DFT-r2SCAN gives SrZn5 (P6/mmm, hexagonal) a G of 37 GPa and a Young's modulus of 93 GPa.
r2SCAN+rVV10 predicts that Rb2TcBr6 (Fm-3m) has a G of 9 GPa and a Young's modulus of 24 GPa.
DFT-r2SCAN predicts that K2LiGaAs2 (Cmce) has a G of 20 GPa and a Young's modulus of 48 GPa.
DFT-r2SCAN gives KTb2CuSe4 (Cmcm) a G of 28 GPa and a Young's modulus of 71 GPa.
DFT-r2SCAN gives Ta4N5 (I4/m, tetragonal) a G of 182 GPa and a Young's modulus of 458 GPa.
DFT-r2SCAN gives Dy4Ni3Ir (Pmm2, orthorhombic) a G of 25 GPa and a Young's modulus of 70 GPa.
DFT-r2SCAN predicts that Zn3GaAlO6 (R3m, rhombohedral) has a G of 56 GPa and a Young's modulus of 152 GPa.
r2SCAN+rVV10 predicts that TiSn4O10 (P-421m, tetragonal) has a G of 101 GPa and a Young's modulus of 262 GPa.
r2SCAN+rVV10 gives galena (lead(II) sulfide) (Fm-3m, cubic) a G of 33 GPa and a Young's modulus of 84 GPa. Experiment gives it a shear modulus of 34.3 GPa (treated as isotropic solid) and a Young's modulus of 70.2 GPa (300 K, ultrasonic pulse-echo).
DFT-r2SCAN gives KNb6Se8 (P-3, trigonal) a G of 52 GPa and a Young's modulus of 129 GPa.
r2SCAN+rVV10 predicts that MgHg2Te3 (Cc, monoclinic) has a G of 13 GPa and a Young's modulus of 35 GPa.
DFT-r2SCAN predicts that Ag5Cr2F12 (P-1, triclinic) has a G of 8 GPa and a Young's modulus of 23 GPa.
r2SCAN+rVV10 predicts that Ag2HgGeSeS3 (Pmn21, orthorhombic) has a G of 13 GPa and a Young's modulus of 36 GPa.
r2SCAN+rVV10 gives Y2RuCd (P4/mmm) a G of 33 GPa and a Young's modulus of 87 GPa.
DFT-r2SCAN gives Ho2Ni2Cd3 (Cmmm, orthorhombic) a G of 25 GPa and a Young's modulus of 68 GPa.
DFT-r2SCAN predicts that Ti2Te (C2/m, monoclinic) has a G of 44 GPa and a Young's modulus of 110 GPa.
DFT-r2SCAN gives Fe3Al2Ge (P-3m1) a G of 58 GPa and a Young's modulus of 149 GPa.
DFT-r2SCAN gives Zr3O2 (R-3c, rhombohedral) a G of 109 GPa and a Young's modulus of 274 GPa.
DFT-r2SCAN predicts that Nb2Te4O13 (Pc, monoclinic) has a G of 22 GPa and a Young's modulus of 58 GPa.
r2SCAN+rVV10 gives orthorhombic perovskite calcium hafnium sulfide a G of 46 GPa and a Young's modulus of 115 GPa.
DFT-r2SCAN predicts that Cr2Rh2N (P4/mmm, tetragonal) has a G of 91 GPa and a Young's modulus of 238 GPa.
DFT-r2SCAN gives Bi2O3 (P-421c) a G of 30 GPa and a Young's modulus of 70 GPa. In the lab, Bi2O3 (β (tetragonal)) shows a Young's modulus of 90 GPa (490 nm film on fused quartz, (021) oriented, nanoindentation).
DFT-r2SCAN gives Sr6CaSn(BO3)6 (R-3, rhombohedral) a G of 44 GPa and a Young's modulus of 111 GPa.
r2SCAN+U+rVV10 predicts that ZnFe2Cl8 (C2/m, monoclinic) has a G of 12 GPa and a Young's modulus of 31 GPa.
r2SCAN+rVV10 predicts that ordered HgTe0.2Se0.8 (P3m1, trigonal) has a G of 12 GPa and a Young's modulus of 33 GPa.
DFT-r2SCAN gives La2MgNi9 (R3m, rhombohedral) a G of 50 GPa and a Young's modulus of 132 GPa.
r2SCAN+rVV10 predicts that molybdenum diphosphide (MoP2) (Cmc21, orthorhombic) has a G of 137 GPa and a Young's modulus of 330 GPa.
DFT-r2SCAN gives PHS2 (Pna21) a G of 4 GPa and a Young's modulus of 9 GPa.
r2SCAN+rVV10 gives orthorhombic zinc silicon nitride a G of 126 GPa and a Young's modulus of 318 GPa.
r2SCAN+U gives ScMo2O6 (P21, monoclinic) a G of 96 GPa and a Young's modulus of 250 GPa.
DFT-r2SCAN predicts that TbScAgGa3 (P3m1) has a G of 55 GPa and a Young's modulus of 136 GPa.
r2SCAN+rVV10 gives ordered Ga0.75Al0.25P (I-42m, tetragonal) a G of 56 GPa and a Young's modulus of 139 GPa.